DFT results

| compound | space group | method | modulus of rigidity [GPa] | modulus of elasticity [GPa] | experiment |
|---|---|---|---|---|---|
| AgZnIn4 intermetallic | P4/nbm | r2SCAN | 15 | 41 | - |
| nickel indium selenide (Ni3In2Se2) | R-3m | PBEsol | 37 | 96 | - |
| SrRh2Bi2 intermetallic | P21/m | r2SCAN | 14 | 39 | - |
| terbium dodecaboride | Fm-3m | r2SCAN | 212.8 | 485 | - |
| beryllium aluminum sulfide (BeAl2S4) | Fd-3m | r2SCAN | 65 | 160 | - |
| AcCd2 intermetallic | Imma | r2SCAN | 17 | 45 | - |
| GeLi2Se2 | P21/m | r²SCAN+rVV10 | 11 | 30 | - |
| ordered Mg0.5Zn0.5O | I41/amd | r2SCAN | 101 | 255 | - |
| Cr4GeO18Ti5 | P-1 | r²SCAN+U | 108 | 275 | - |
| mercury zinc selenide (HgZn2Se3) | Cmc21 | r2SCAN | 23 | 62 | - |
| V6W3Zn | P4/mmm | r2SCAN | 55 | 151 | - |
| Ti4CN3 | R-3m | r2SCAN | 206 | 499 | - |
| MgZr3Tc8 | P3m1 | r2SCAN | 46 | 129 | - |
| stannite-type copper zinc silicon selenide | - | r2SCAN | 31 | 82 | - |
| IrOs2Te6 | Pnma | r2SCAN | 71 | 177 | - |
| B2O5Si | C2221 | r2SCAN | 19 | 45 | - |
| BaMg3O12TlV3 | Imma | r2SCAN | 48 | 123 | - |
| Gd2O3 | C2/m | r2SCAN | 54 | 143 | Gd2O3 (cubic, Ia-3): Young's modulus 124 GPa; Gd2O3 (monoclinic, C2/m): shear modulus 58 GPa (polycrystal, 293 K, zero porosity, read from graph) |
| calcium hafnium zirconium nitride (CaHfZrN3) | P3m1 | r2SCAN | 152 | 365 | - |
| CaPt2Be2 | I4/mmm | LDA | 67 | 167 | - |
| scandium tantalum rhenium carbide (Sc2TaReC4) | P63/mmc | r2SCAN | 187 | 454 | - |
| Sr4Mg8In3Ga3Al2N16 | Pm | r2SCAN | 64 | 163 | - |
| CF2Th2 | P-3m1 | r2SCAN | 59 | 153 | - |
| lutetium zirconium nitride (Lu3ZrN4) | C2/m | r2SCAN | 164 | 390 | - |